Simulation summary

- OH-terminated amorphous SiO2 (4.1 OH nm⁻²), reaction Mo(cht)(CO)3 → Mo(cht)(CO)2* + CO (Mo(cht)(CO)3 = tricarbonyl(cycloheptatriene)molybdenum) at a full inhibitor layer of trimethoxy(propyl)silane (bound by Si(nPr)(OMe)3 + H* → SiC5H13O2* + CH4O; 2.8 per nm²), less one molecule per cell,, surface cell area 1.45 nm², p = 10 Pa: transition-state theory on HSE06-D3(BJ)//r2SCAN+rVV10 (remark: not checked against measurements; from a constrained structure, not a true saddle; one patch of a glass that a learned potential made; the slab has a lower form; with estimated vibrations) Arrhenius E_a of the reaction from the adsorbed state at 250 °C 1.55 eV, common logarithm of the forward reaction rate coefficient (per second, from the adsorbed state) at 250 °C -2.1, log10(k_rev/s⁻¹) at 250 °C 9.4, log10 of the reaction probability per surface collision at 250 °C -11.5
- bare Mo(110) versus methylated amorphous SiO2 (a model of SiOCH), with 2.8 Si-CH3 and 1.4 OH per nm², initial uptake of bis(ethylbenzene)molybdenum with no inhibitor, precursor at 10 Pa: transition-state theory on optB88-vdW//r2SCAN+rVV10 (no better than guessing on published processes) (remark: r2SCAN+rVV10 missed its lab check on sticking probabilities; first steps on ideal surfaces, not a film's selectivity; one patch of a glass that a learned potential made; the limits are for a further step that takes 1 s or no time; the slab may have a lower form; this approach missed its lab check on selectivity; uptake on Mo(110) may be too high; uptake on SiOCH may be too low) lower limit of log10 of the uptake-rate ratio Mo(110)/SiOCH at 250 °C 8.7, lower limit of log10 of the uptake-rate ratio Mo(110)/SiOCH at 350 °C 8.1, upper bound on log10 of the uptake-rate ratio, Mo(110) to SiOCH, at 250 °C 12.1, upper bound on log10 of the uptake-rate ratio, Mo(110) to SiOCH, at 350 °C 13.2
- Ge(100)-(2×1):Cl with one Cl per dimer atom, etch step (*Ge)2(*GeCl)GeCl + HF(g) → (*Ge)2GeClF + *GeHCl (HF breaking the Ge-Ge dimer bond), cell area 1.28 nm²: r2SCAN+rVV10 outward dipole moment of the cell at the TS relative to the unreacted surface 0.02 e Å, TS Hirshfeld charge (reacting F atom) -0.10 e, TS Hirshfeld charge (reacting H atom) 0.09 e, change in surface-normal dipole per cell with products adsorbed vs. the pre-reaction surface (outward positive) -0.04 e Å
- β-Si3N4, C substituting for N (C_N), charge 0, spin 1/2, on the N site with 3 Si at a mean 1.73 Å, about C3h symmetry, nucleus: C with 3 Si at 1.81 Å, part of the defect and with the most spin: r2SCAN on HSE06 geometries (remark: in a test radical the isotropic part was over 25% off the all-electron value) carbon-13 contact hyperfine coupling 106 MHz, dipolar ¹³C hyperfine coupling constant T (A∥ = a_iso + 2T) 66.7 MHz
- SiI4* dissociation to SiI3* + I* over Si-precovered, Si-terminated tetragonal MoSi2(112) (7.3 adatoms/nm²), supercell area of 1.24 nm²: RPBE//rev-vdW-DF2 (remark: not checked against measurements; the surface itself rearranges; the layer rearranges into a lower form than its reference; the search may have missed a lower arrangement of the layer) reaction energy at infinite separation of the adsorbed species -1.16 eV
- Ru(CH3C(CH2)C(CH2)CH2) adsorbed on Ru/Si-terminated CsCl-type RuSi(110): rev-vdW-DF2 (remark: this method missed its lab check) formation energy (reference species: Ru(s), CH4(g), H2(g)) 5.64 eV
- amorphous indium gallium zinc oxide with an atomic ratio of In:Ga:Zn = 2:2:1, In atom (bonded to 6 O at 2.07 to 2.53 Å), undefected host, quenched structure no. 5: LAK on r2SCAN geometries (remark: such values missed their lab check, which had only other elements; a learned potential made the glass) C_Q(¹¹⁵In) -111 MHz
- amorphous indium gallium zinc oxide with an atomic ratio of In:Ga:Zn = 4:1:1, Ga atom (neighbours O at 1.81, 1.82, 1.85 and 1.86 Å; nearest metal In at 3.02 Å; 2.65 Å from the defect) at interstitial H (charge +1; as a hydroxyl; nearest metals Zn at 2.5 Å, In at 2.6 Å, Ga at 2.6 Å, In at 2.7 Å and In at 3.0 Å): LAK on r2SCAN geometries (remark: such values missed their lab check; a learned potential made the glass) ⁷¹Ga quadrupolar coupling constant C_Q 17.4 MHz, electric-field-gradient (EFG) asymmetry η 0.74
- bixbyite In2O3 in Ia-3, In-site vacancy (V_In), charge 0, spin 1/2, on the In site with 6 O at a mean 2.19 Å, about C2 symmetry, nucleus: In with 6 O at 2.11 to 2.22 Å, 4.83 Å from the atom with the most spin, mean of 2 alike: DD-PBE0 on HSE06 geometries (remark: the isotropic part lacks core polarization) A_iso(¹¹⁵In) -2.75 MHz, axial hyperfine parameter b for indium-115 (with A∥ = a + 2b) 0.67 MHz
- adsorbate-free Si(001)-(2×1) strained biaxially by −1.5% in the surface plane, reaction Te (adatom) + Si (top layer) → Te (top layer) + Si (adatom) (an adatom's exchange into the top layer), 2.29 nm² supercell: HSE06-D3(BJ)//r2SCAN+rVV10 (remark: not checked against measurements) reaction energy, E(products) − E(reactants) 0.76 eV
- GaAs (F-43m) with Ge on 3.12% of the As sites (6.9×10²⁰ cm⁻³), periodic array of neutral dopants, at the undoped r2SCAN lattice, no spin-orbit coupling: DFT (r2SCAN) (remark: not checked against measurements) E_VBM − E_F 0.213 eV, depth of the Fermi level below the CBM 1.094 eV
- a-InGaZnO4 (low density, 5.53 g/cc), O atom (bonded to 3 In and 1 Ga; 3.31 Å from the defect) at an O vacancy holding one H (charge -1; as H on metal; the missing O was bonded to 3 In and 1 Ga; nearest metals Ga at 1.9 Å, In at 2.6 Å, In at 2.7 Å, In at 3.1 Å and Ga at 3.2 Å): HSE06 on r2SCAN geometries (remark: such values missed their lab check; a learned potential made the glass; metals trap two of the electrons, and in HSE06 such forms are almost never as stable as charge +1; includes a lasting rearrangement of the glass) ¹⁷O quadrupole coupling constant (C_Q) -2.22 MHz
- HfZrO4 in Pc, Al on Zr's site, polar orthorhombic phase, Hf and Zr in alternate (001) planes, charge -1: DFT (r2SCAN) (remark: such values missed their lab check) initial-state ΔBE(O 1s) vs. defect-free crystal (single atom at r = 2.8 Å from defect center) -0.74 eV, initial-state ΔBE(O 1s) vs. defect-free crystal (single atom at r = 3.2 Å from defect center) -0.10 eV, initial-state ΔBE(O 1s) vs. defect-free crystal (single atom at r = 3.6 Å from defect center) -0.10 eV
- rhombohedral NbLiO3 in R3c, Ru substituting for Nb (Ru_Nb): DD-RSH-CAM (remark: less sure for a partly filled d or f shell) transition level ε(2−/3−) measured from the VBM 4.74 eV, transition level ε(2−/3−) measured down from the CBM 1.56 eV
- adsorption structure of NH3 on bare, non-hydroxylated m-WO3(001), molecular adsorption, coverage 0.92 nm⁻²: r2SCAN+rVV10 E_def(surface) 0.28 eV, adsorbate distortion energy 0.00 eV, ΔE_int of the deformed adsorbate and slab -1.86 eV, nonlocal correlation contribution to the adsorption energy (dispersion) -0.20 eV, change in zero-point energy upon adsorption 0.14 eV, highest normal-mode wavenumber of the adsorbate in the harmonic approximation 3547 cm-1
- gas-phase ion-pair formation e⁻ + Si(tBu)F3 → Si(tBu)F2⁺ + F⁻ + e⁻: r2SCAN-D4//ωB97X-D3(BJ) (remark: not checked against measurements) thermochemical onset at 0 K 10.95 eV
- the gas-phase dissociative electron attachment e⁻ + MoCl(CO)5 → Mo(CO)5⁻ + Cl: r2SCAN-D4//ωB97X-D3(BJ) (remark: not checked against measurements) thermochemical onset at 0 K 0.43 eV
- amorphous indium gallium zinc oxide with an atomic ratio of In:Ga:Zn = 5:1:6, Zn atom (bonded to 4 O; 3.13 Å from the defect) at interstitial H (charge -1; as H on metal; nearest metals Zn at 1.7 Å, In at 2.0 Å, In at 2.8 Å, In at 3.0 Å and Zn at 3.1 Å): HSE06 on r2SCAN geometries (remark: such values missed their lab check; a learned potential made the glass; usually not the lowest form at this charge) ⁶⁷Zn NQCC (C_Q) 18.5 MHz
- otherwise H-terminated Si(110), band of the Si-H stretch of SiH bonded to three Si (one mode per cell) at the reacting site after the step GeH4(g) → GeH3* + H* (at two bonded surface atoms (bare Si and bare Si)), 1.3 nm² surface cell: DFT-PBEsol (remark: not checked against measurements; the product may have lower forms) absolute IR intensity A per cell (E-field perpendicular to the surface) 6.6 km/mol
- pair of neutral Ni and Zr atoms in vacuum, lowest electronic state found, head-on collision, vs. center-of-mass energy: scalar-relativistic ωB97M-V (remark: not checked against measurements) minimum internuclear distance at a collision energy of 1000 eV 0.599 Å, minimum internuclear distance at a collision energy of 3000 eV 0.4185 Å
- amorphous indium gallium zinc oxide with an atomic ratio of In:Ga:Zn = 1:3:6, Ga atom (bonded to 4 O at 1.83 to 1.92 Å), undefected host, quenched structure no. 4: HSE06 on r2SCAN geometries (remark: such values missed their lab check; a learned potential made the glass) ⁷¹Ga quadrupolar coupling constant C_Q -11.3 MHz
- gaseous RhS, name: rhodium monosulfide: ωB97M-V//ωB97X-D3(BJ) (remark: not checked against measurements) vertical ionization potential 8.33 eV, adiabatic ionization energy 8.28 eV, vertical electron affinity EA_v 1.58 eV, adiabatic electron affinity 1.61 eV, E(neutral) − E(anion) at the anion's equilibrium geometry 1.63 eV
- substitutional F at the Ir site 0.3 Å below the Al/Ir-terminated IrAl(110) surface, fluorine relaxes away from the ideal site: r2SCAN+rVV10 on rescaled rev-vdW-DF2 geometries (remark: the same calculation in rev-vdW-DF2 missed its lab check on pure metals) substitutional formation energy E_f (μ_F from gaseous HF minus 1/2 H2, μ_Ir from bulk solid Ir) 0.00 eV, E_seg (vs. equivalent site 4.4 Å deep, negative when this site is preferred) -3.01 eV
- the reaction SiH2OC(CH3)(CHC(CH3)(O))* → SiHOC(CH3)(CHC(CH3)(O))* + H* on Co(0001): optB88-vdW//rev-vdW-DF2 (remark: the same calculation in rev-vdW-DF2 missed its lab check; the barrier may be far too high, as the path may not begin at the reactant's lowest pose) reaction barrier measured from the adsorbed reactant 0.25 eV